Calculated properties

When Sc3S2 in R-3m is calculated with DFT-r2SCAN, the phonon free energy at 50 K is 41 meV/atom, the phonon free energy at 100 K is 39 meV/atom, the phonon free energy at 200 K is 26 meV/atom, the phonon free energy at 298 K is 4 meV/atom, the phonon free energy at 600 K is -108 meV/atom and the phonon free energy at 1000 K is -314 meV/atom.